When ordered KTe₀.₅Se₁.₅ in P2₁/c is calculated with rVV10 (remark: doubtful: it includes the strain energy of another functional's geometry), the energy of formation is -0.69 eV per atom. We ran HSE06 on Ti₂Cd₂Tl₃CsO₈ in P-4 and found that its energy of formation is -1.80 eV per atom. When Sc₃Se₂S in Immm is calculated with MACE-MPA-0 (machine-learned potential), the energy of formation is -1.69 eV per atom. We ran r²SCAN-L on Mn₂ZrP₂ in I4/mmm (remark: doubtful: it includes the strain energy of another functional's geometry) and found that its energy of formation is -0.77 eV per atom. When ordered Ba₀.₅Ca₁.₅LaN₂ in Pm is calculated with vdW-DF2, the energy of formation is -1.08 eV per atom. When AgCuSi₄P₆ in Cm is calculated with r²SCAN+D4, the energy of formation is -0.21 eV per atom. When Al₈Rh₂Fe in Immm is calculated with HSE06 (remark: not the ground state; doubtful: it includes the strain energy of another functional's geometry), the energy of formation is -0.60 eV per atom. We ran r²SCAN+rVV10 on a sheet of TcAg₂I₆ in R-3 (1L nanosheet) and found that its energy of formation is -0.32 eV per atom. We ran r²SCAN+rVV10 on NiMnF₆ in R-3 (remark: doubtful: it includes the strain energy of another functional's geometry) and found that its energy of formation is -2.57 eV per atom. When Zn₂CaRb₂Se₄ in C2/m is calculated with r²SCAN, the energy of formation is -1.39 eV per atom. We ran PBEsol on cobalt tellurite in Pnma (remark: not the ground state) and found that its energy of formation is -0.86 eV per atom. We ran HSE06 on BaMgAuAg in R3m (remark: doubtful: it includes the strain energy of another functional's geometry) and found that its energy of formation is -0.45 eV per atom. When ZnPdLa₄ in P4/mcc is calculated with HSE06 (remark: doubtful: it includes the strain energy of another functional's geometry), the energy of formation is -0.34 eV per atom. When VZrGe in I4/mmm is calculated with PBEsol, the energy of formation is -0.73 eV per atom. When ordered Mg₀.₇₅Cd₁.₂₅Si in P-43m is calculated with MS-PBEl, the energy of formation is 0.10 eV per atom. When Zn₂MgF₆ in P-31m is calculated with vdW-DF3-opt2 (remark: doubtful: it includes the strain energy of another functional's geometry), the energy of formation is -2.84 eV per atom. We ran PBEsol on Bi₂In₂Au₃AgSn₂ in P3m1 and found that its energy of formation is 0.01 eV per atom. When LiBSe₂ in I-42d is calculated with r²SCAN, the energy of formation is -0.66 eV per atom. We ran PBEsol on Ir₃SeSTe₄ in Cm and found that its energy of formation is -0.32 eV per atom. When Sc₄O₅ in I4/m is calculated with MACE-MPA-0 (machine-learned potential), the energy of formation is -3.34 eV per atom. When Co₃Fe₄ in I4/mmm is calculated with PET-OMat-S (machine-learned potential), the energy of formation is -0.05 eV per atom. When InBiO2 in R-3m is calculated with LDA (remark: doubtful: it includes the strain energy of another functional's geometry), the energy of formation is -1.45 eV per atom. When PdRa₂O₃ in Immm is calculated with r²SCAN, the energy of formation is -2.04 eV per atom. We ran MS-B86bl on RuPt4Pd in P4/mmm (remark: doubtful: it includes the strain energy of another functional's geometry) and found that its energy of formation is -0.03 eV per atom. We ran HSE06 on Cd8O2SeS5 in Pm and found that its energy of formation is -0.80 eV per atom. We ran LDA on Ag₂BeSiTe₂Se₂ in C2 and found that its energy of formation is -0.22 eV per atom. When K₂RbFrBrCl₃ in Pm is calculated with LAK (remark: doubtful: it includes the strain energy of another functional's geometry), the energy of formation is -2.21 eV per atom. When Y2ScAlO6 in P21/c is calculated with LDA (remark: doubtful: it includes the strain energy of another functional's geometry), the energy of formation is -3.88 eV per atom. We ran HSE06 on Ga₂AuPt in Pmc2₁ and found that its energy of formation is -0.54 eV per atom. We ran r²SCAN on VTaNa₂Se₄ in P-6m2 and found that its energy of formation is -1.05 eV per atom. We ran r²SCAN on BiSb₃O₂S₄ in Cm and found that its energy of formation is -0.68 eV per atom. We ran TM on LaNiGa3 in I-4m2 (remark: doubtful: it includes the strain energy of another functional's geometry) and found that its energy of formation is -0.61 eV per atom.